Hf2CrFe3 in R-3m / r²SCAN / nearest-neighbour Cr–Fe distance 2.49 Å / nearest-neighbour Hf–Fe distance 2.91 Å
Fe2Ni5Ga in Fmmm / r²SCAN / nearest-neighbour Fe–Ni distance 2.47 Å / nearest-neighbour Ni–Ga distance 2.50 Å / nearest-neighbour Ni–Ni distance 2.50 Å
Mg5Pt10Si16 in F-43m / r²SCAN / nearest-neighbour Si–Si distance 2.37 Å / nearest-neighbour Pt–Si distance 2.38 Å / nearest-neighbour Mg–Pt distance 2.76 Å
Rb3Bi2PuTe6 in C2/m / r2SCAN+rVV10 / nearest-neighbour Bi–Te distance 3.16 Å / nearest-neighbour Pu–Te distance 3.16 Å / nearest-neighbour Rb–Te distance 3.62 Å
CsRa2Ni2F9 in R3m / r2SCAN+U / nearest-neighbour Ni–F distance 1.96 Å / nearest-neighbour Ra–F distance 2.79 Å / nearest-neighbour Cs–F distance 2.98 Å
C10H10Cl2N6O in P-1 / r2SCAN+rVV10 / nearest-neighbour H–N distance 1.02 Å / nearest-neighbour C–H distance 1.08 Å / nearest-neighbour C–O distance 1.24 Å / nearest-neighbour N–N distance 1.30 Å / nearest-neighbour C–N distance 1.34 Å / nearest-neighbour C–C distance 1.38 Å
RbHf2Cl9 in P2/c / r2SCAN+rVV10 / nearest-neighbour Hf–Cl distance 2.34 Å / nearest-neighbour Rb–Cl distance 3.46 Å
Sr2CrOsO6 in R-3 / r2SCAN+U / nearest-neighbour Os–O distance 1.96 Å / nearest-neighbour Cr–O distance 1.97 Å / nearest-neighbour Sr–O distance 2.58 Å
Mn2IrPt9 in P4/mmm / r²SCAN / nearest-neighbour Ir–Pt distance 2.76 Å / nearest-neighbour Mn–Pt distance 2.76 Å / nearest-neighbour Pt–Pt distance 2.76 Å
CaMg2Ge2 in P4/nmm / r²SCAN / nearest-neighbour Mg–Ge distance 2.55 Å / nearest-neighbour Ca–Mg distance 3.38 Å
Nb2VW2Mo4 in C2/m / r²SCAN / nearest-neighbour Mo–Mo distance 2.69 Å / nearest-neighbour Nb–V distance 2.71 Å / nearest-neighbour W–Mo distance 2.72 Å
AlTaVO6 in P4_2nm / r2SCAN+U / nearest-neighbour Al–O distance 1.90 Å / nearest-neighbour V–O distance 1.91 Å / nearest-neighbour Ta–O distance 1.94 Å